h-BN [P63/mmc], at 1.5 GPa | GFN1-xTB (tight binding) (remark: doubtful) | direction-averaged hole mass m_h (harmonic mean) 1.183 m0
Mg2SnSiO6 [R3], +1.5% uniaxial strain along [0001] | LDA | direction-averaged hole mass m_h (harmonic mean) 2.124 m0
GeSi₂O₆ [C2/c, No. 15], in the unit cell of SnSi₂O₆ | PBE (remark: doubtful) | direction-averaged hole mass m_h (harmonic mean) 3.445 m0
cubic perovskite SnPbO₃, at a pressure of 3 GPa | MS2 (remark: doubtful) | direction-averaged hole mass m_h (harmonic mean) 1.422 m0
Cs2PbSnCl6 [P4/m], -3% uniaxial strain along [110], other dimensions held | PBE | direction-averaged hole mass m_h (harmonic mean) 0.221 m0 | strain energy 3.972 meV/atom | applied uniaxial stress (σ > 0 for tension) -1.191 GPa
GaB₃N₃P [Pmm2, No. 25] | GLLB-SC (remark: doubtful) | direction-averaged hole mass m_h (harmonic mean) 0.473 m0
TiSiC₂ [P6₃mc, No. 186] | r2SCAN (remark: doubtful) | direction-averaged hole mass m_h (harmonic mean) 1.553 m0
ZrSn4S8Se2 [P3m1], +1.5% biaxial strain in the (0001) plane, other dimensions held | r2SCAN+rVV10 | direction-averaged hole mass m_h (harmonic mean) 0.782 m0